Computed values

| crystal | space group | case | method | remark | surface energy [J/m2] |
|---|---|---|---|---|---|
| Os1 Pt1 Sb2 Zr2(1 0 0) | P-4m2 | - | PBEsol | may be polar | 1.77 |
| Br1 Ge1 Si1(01-11) | P-3m1 | - | r2SCAN+rVV10 | may be polar | 0.79 |
| Al5 Mg1 Sc2(1 1 1) | P4/mmm | - | r2SCAN+rVV10 | - | 1.62 |
| Sc4 Si1 Te3(0 1 0) | P2/c | - | r2SCAN | - | 0.63 |
| Gd1 O6 Ti2 Tl1(0 1 0) | Pmn2<sub>1</sub> | - | r2SCAN | - | 0.71 |
| Ag1 K1 O14 Si4 Ta2(1 0 0) | P2<sub>1</sub> | - | r2SCAN | - | 1.05 |
| Lu2Si2O7 | C2/m | (132) surface | r2SCAN | - | 1.36 |
| Ge1 O5 Te1(1 0 0) | C2/c | - | r2SCAN | - | 0.97 |
| chalcopyrite BeSiN<sub>2</sub>(1 1 0) | I-42d | - | r2SCAN+rVV10 | - | 2.96 |
| MgFe2AlN4 | I-4 | (112) surface | r2SCAN | - | 1.47 |
| A15 Mo3Ge | Pm-3n | (211) surface | PBEsol | - | 2.72 |
| Bi1 O4 Se1 Y1 Zr1(11-23) | R3m | - | r2SCAN+rVV10 | - | 0.95 |
| Cu4Mn13Al11Te32 | P-4 | (001) surface | r2SCAN | - | 0.50 |
| BaGa4 | I4/mmm | (110) surface | r2SCAN+rVV10 | - | 1.05 |
| Sr2Al3 | Fdd2 | (101) surface | r2SCAN | - | 0.74 |
| C1 N1 Na1 O1(11-20) | R3m | - | r2SCAN+rVV10 | - | 0.33 |
| As3 Cd3 Ge1 Hg3 Rb1 S12(10-11) | R3 | - | r2SCAN | may be polar | 0.44 |
| O2 V1(0 2 1) | Pbcn | - | r2SCAN | - | 0.97 |
| Cu5 Sn1 Th1(1 0 3) | Pnma | - | r2SCAN+rVV10 | - | 1.74 |
| Bi1 Ca2 Nb1 O6(0 1 1) | P2<sub>1</sub>/c | - | r2SCAN | - | 0.71 |
| Li2 Pb1 Se3(1 1 0) | Cmc2<sub>1</sub> | - | r2SCAN+rVV10 | - | 0.26 |
| As1 Rb3 Te3(1 1 0) | C2/c | - | r2SCAN+rVV10 | - | 0.24 |
| Os1 Si3 Y1(1 0 1) | I4mm | - | PBEsol | - | 1.60 |
| Cu1 In3 Li2 Pd2 Ti3(1 0 3) | I-4m2 | - | r2SCAN | - | 1.52 |
| orthorhombic SrNbO<sub>3</sub>(0 0 1) | - | - | r2SCAN | - | 1.44 |
| O6 Po1 Ti2(2 1 1) | Pbcn | - | r2SCAN | - | 0.83 |
| S2 W1(11-22) | P31m | - | r2SCAN+rVV10 | - | 0.56 |
| CaGeO<sub>3</sub> perovskite(1 1 0) | Pnma | - | r2SCAN | - | 1.24 |
| Cu1 Ga1 Ge2 P4(2 1 1) | I-42m | - | r2SCAN | - | 0.94 |
| Ag5 In12 Sn1(0 0 1) | I422 | - | r2SCAN | - | 0.50 |
| In2 Li1 S4(1 0 0) | Fd-3m | - | r2SCAN+rVV10 | - | 0.24 |
| NF3 | R3c | (10-14) surface | r2SCAN+rVV10 | - | 0.07 |